First-principles data

crystal; case; method; remark; result
amorphous InGaZnO₄ cooled from the melt at 270 K/ps; "O atom (of a hydroxyl; neighbours Zn at 1.96 Å (which has 4 O), Zn at 1.99 Å (4 O), Zn at 2.16 Å (5 O); H at 0.990 Å; 0.99 Å from the defect) at an O vacancy holding two H (charge +2; as one H on metal and a hydroxyl; the missing O was bonded to 2 Ga and 1 Zn; nearest metals Ga at 1.8 Å, Zn at 1.9 Å, Ga at 2.4 Å, In at 2.8 Å and Zn at 3.6 Å)"; HSE06 on r2SCAN geometries; "such values missed their lab check; a learned potential made the glass; includes a lasting rearrangement of the glass"; "¹⁷O quadrupolar coupling constant C_Q -4.58 MHz; quadrupole asymmetry parameter η 0.43"
Si–N bond cleavage by H₃PO₄ together with H₃O⁺ in the silicon nitride cluster model SiF₃-NHSiH₃ in aqueous solution; 3 further explicit waters, etchant at 1 mol/L, its parts already together, an alternative to the lowest path found, associative path; PBE0-D3(BJ)/SMD//B3LYP-D4; "this method missed its lab check; ωB97M-V's Si-N barriers are far below those from measured etch rates"; free energy of activation ΔG_act (25 °C, max. rise from reactants or any prior minimum) 55.1 kJ mol⁻¹
OH/Si(100)-(2×1)-Cl (one Cl bonded to each dimer atom); coverage 0.85 per nm², intact; RPBE-D3//r2SCAN+rVV10; "not checked against measurements; at best metastable, as a reacted form is lower in r2SCAN+rVV10; a bond of the surface opens"; adsorption energy (negative if bound) -2.47 eV
a-GaZnO (Ga:Zn = 5:1); "Ga atom (neighbours O at 1.85, 1.88 and 1.89 Å; nearest metal Zn at 2.91 Å; 1.8 Å from the defect) with the most spin in its sphere at an O vacancy (charge +1; the missing O was bonded to 2 Ga and 2 Zn; nearest metals Ga at 1.8 Å, Zn at 2.0 Å, Zn at 2.2 Å, Ga at 2.3 Å and Ga at 3.2 Å)"; r²SCAN; "a learned potential made the glass; this form is never the stable one in HSE06"; "Ns↑ − Ns↓ in the atom's PAW sphere 0.130 electrons; on-site p spin magnetisation within the PAW radius 0.100 electrons; net spin of d character in the atom's projector augmented-wave sphere 0.005 electrons"
amorphous Al2O3 between Mo(110) electrodes with 6.2 more O per nm²; "O atom (bonded to 3 Al at 1.72 to 1.82 Å; 2.4 Å from the defect's centre; 3.5 Å into the amorphous Al2O3 from the electrode's outer plane) at an O vacancy (3.9 Å into the amorphous Al2O3 from the electrode's outer plane) in a stack"; LAK ΔSCF on r2SCAN geometries; "atoms' shifts narrowly missed their lab check; one small model of the interface; the stack has a lower, rebuilt form; includes a wider rearrangement of the stack; the shift's zero is unsure by a few tenths of an eV"; O 1s binding energy minus its average over sites 3 to 5.5 Å from the metal in amorphous Al₂O₃ without the defect 0.77 eV
a 3-layer stack of GaSe in AbbA BaaB AbbA stacking; sites lettered from the bottom, anions in capitals; rev-vdW-DF2; not checked against measurements; "interplanar spacing across the van der Waals gap between layers 1 and 2 from the bottom 3.240 Å; interplanar spacing across the van der Waals gap between layers 2 and 3 from the bottom 3.240 Å"
decomposition of surface-bound N₂H₄ to 2 surface-bound NH₂ fragments on the Ru(101̄5) facet; -; harmonic transition-state theory on rev-vdW-DF2; this method missed its lab check on barriers; "log10 of the forward rate coefficient in s⁻¹ at 200 °C 10.9; log10 of the forward rate coefficient in s⁻¹ at 300 °C 11.3; log10 of the forward rate coefficient in s⁻¹ at 400 °C 11.7; log10 of the backward rate constant in site⁻¹ s⁻¹ at 300 °C and unit coverages -10.9; log10 of the reactive sticking coefficient at 300 °C 0.0"
fluorinated α-Al2O3(0001), with 5.1 terminal F and 5.1 bridging F per nm²; etch step *AlF2 + HF(g) → *AlF2-F + H (on 1 O) (HF splitting its H-F bond), 1.37 nm² cell; r2SCAN+rVV10; -; "ZPE correction to the activation energy from the adsorbed state -0.02 eV; ZPE correction to ETS (referenced to the separated reactants) 0.05 eV; zero-point energy correction to the adsorption energy prior to reaction 0.07 eV"